{"compound": "Ag₂Co", "space_group": "P-3m1", "method": "SevenNet-0 (machine-learned potential)", "remark": "not the ground state", "wavenumber of the lowest-lying optical phonon at the Brillouin zone centre (negative if imaginary) [cm-1]": 50.74}
{"compound": "Al₂Ga₃As₄Sb", "space_group": "R3m", "system": "(0001)-plane biaxial strain: +2.4%, cell clamped out of plane", "method": "LDA", "energy difference ΔE with respect to the unstrained lattice [meV/atom]": 13.66, "mean in-plane stress (negative in compression) [GPa]": 3.693}